DFT results

Task: estimate the RPBE result for a germanium dangling bond back-bonded to three germanium atoms near the interface of Al2O3 with Ge(001) (0.7 Å into the Ge from interface 1, the upper (001) face of Ge against Al2O3, total charge 0, reaction: Ge-H + H2O → Ge-OH + H2) (remark: one path at one site in one model; an end point may not be fully relaxed; the climb out of an intermediate well exceeds this barrier; more than one step, with one saddle converged; not checked against measurements).
Answer: Ea,rev 0.94 eV